ordered BiIn0.5Ga0.5O3 in No. 187 was studied in r2SCAN, where its hole mass (harmonic mean over directions) equals 1.353 m_e. Ti2CN in No. 123 (at 8 GPa) was studied in PBEsol, where its volume equals 9.3 Å³ per atom. HfZr2VN2 in No. 38 was studied in SevenNet-l3i5 (machine-learned potential) (remark: without LO-TO splitting), where its highest zone-center phonon frequency equals 590 cm⁻¹. MnFe7B4 in No. 35 was studied in r2SCAN, where its calculated band gap equals 0.00 eV. vaterite calcium carbonate (Ama2 model) was studied in GW (G₀W₀@PBE), where its calculated smallest direct gap equals 7.903 eV. Within PBE+D3(BJ), HfSSe in No. 164 (remark: doubtful: differences from other cells or methods may come from unequal k-meshes, smearings or other settings) is found to have an elastic constant C44 of 12.76 GPa. Within PW91, Hf4Mo2CN5 in P-3m1 is found to have a volume of 11.4 Å³ per atom. Within PBE, simple cubic elemental antimony (at 1 GPa) is found to have a Poisson's ratio (Hill average) of 0.332. Experimentally, Sb (R-3m) at ambient pressure has a Poisson's ratio of 0.251. Within AM05, anhydrite (anhydrous calcium sulfate) (-2.4% (001) biaxial strain, out-of-plane dimension fixed) is found to have a mean electron effective mass of 0.54 electron masses. Within mBJ, LuAgSe2 in No. 19 is found to have a mean electron effective mass of 0.66 electron masses. CdZn5S5Se in No. 156 was studied in PBEsol+U, where its calculated smallest direct gap equals 1.294 eV. Within vdW-DF2, ZrPtS4 in P2/m (+1.5% biaxial strain in the (100) plane, other dimensions held) is found to have a calculated band gap of 0.72 eV. Within PBE, RbAu3Se2 in No. 164 (+1.5% axial strain along [0001] at fixed cross-section) is found to have a lowest optical phonon at the zone centre (negative if imaginary) of 23.73 cm⁻¹, a mean electronic relative permittivity of 5.551, a long-wavelength refractive index (mean over directions) of 2.356 and a birefringence (extraordinary less ordinary index) of -0.451. Within PBEsol+D3, zinc tin trioxide in No. 155 (biaxially strained by +1% in the (0001) plane) is found to have an energy relative to the unstrained cell of 2.266 meV/atom and a mean in-plane stress, positive in tension of 3.257 GPa. Within vdW-DF-C09, InNbC2 in P63mc (-1.2% biaxial strain in the (11-20) plane) (remark: doubtful: the gap is so narrow that the bands may be inverted) is found to have a mean electron effective mass of 0.69 electron masses. SnSi5C6 in No. 156 (ε_[11-20] = +1.5%, uniaxial) was studied in SevenNet-l3i5 (machine-learned potential), where its volume equals 11.5 Å³ per atom. MnFe2Co in No. 47 was studied in PBE (remark: doubtful), where its formation energy equals 0.03 eV per atom. Within PBEsol, Cu2ScGaO4 in No. 164 (at 3 GPa) (remark: without LO-TO splitting) is found to have a highest zone-center phonon frequency of 761 cm⁻¹. Fe3TlTe3 in P63/m was studied in PBEsol, where its net magnetic moment equals 0.90 μB per atom. Within PBEsol, Mn2ZnTe3 in No. 164 (ε_[0001] = -0.5%, uniaxial) is found to have a lattice constant a of 3.912 Å, a lattice constant c of 9.891 Å, a density of 7.069 g/cm³, a mean distance to the nearest neighbour of 2.781 Å, a shortest distance from Mn to its first shell of neighbours of 2.764 Å and a longest distance from Mn to its first shell of neighbours of 2.770 Å. Within r2SCAN, ordered Hf0.75Zr0.25O2 in No. 115 (biaxially strained by +2% in the (100) plane) (remark: doubtful) is found to have a mean electron effective mass of 1.18 electron masses. PbSi3C4 in No. 156 (ε_[11-20] = +0.75%, uniaxial) was studied in AM05 (remark: doubtful: the gap is so narrow that the bands may be crossed or inverted), where its calculated smallest direct gap equals 1.385 eV. Within PW91, low quartz (silicon(IV) oxide) (+2.4% (0001) biaxial strain, out-of-plane dimension fixed) (remark: doubtful) is found to have a hole mass (harmonic mean over directions) of 3.443 m_e. L11 PtCo was studied in PBE, where its density equals 15.50 g/cm³, its mean distance to the nearest neighbour equals 2.659 Å, its lattice constant a equals 2.701 Å, its lattice constant c equals 12.92 Å and its mean distance from the Co site to its 12 nearest neighbours equals 2.680 Å. Experiment gives PtCo (phase not stated) a density of 15.74 g/cm³ (annealed, partially ordered). Within r2SCAN, W7Nb in No. 115 is found to have a volume of 16.4 Å³ per atom. Within PBEsol, CuBiOTe in P4/nmm (-0.5% biaxial strain in the (001) plane) (remark: doubtful) is found to have a density of states within about 0.2 eV of the Fermi level of 0.107 states/eV per atom. ZrPtSi2 in No. 31 (biaxially strained by +1.2% in the (010) plane) was studied in PBE, where its volume equals 16.1 Å³ per atom. Within MACE-MPA-0 (machine-learned potential), Gd2CoGa4Al4 in No. 123 (applied [110]–[001] shear of +1.2%) is found to have an energy relative to the unstrained cell of 0.496 meV/atom and a shear stress of 0.722 GPa. WV3SeTe7 in No. 6 (biaxially strained by -0.5% in the (001) plane) was studied in r2SCAN+rVV10, where its longest distance from Te to its first shell of neighbours equals 2.824 Å and its strain normal to the (001) plane equals 0.354 %. Within PBE, RuCoPtSi6 in I4mm is found to have a volume of 14.7 Å³ per atom. Within PBE+U, Mn3FeF10 in No. 14 is found to have a largest spin moment on one atom of 4.660 μB. Within PBEsol, a 2D sheet of Pt3SeS5 (+1.5% in-plane biaxial strain) (remark: doubtful) is found to have an ionization potential of 6.32 eV.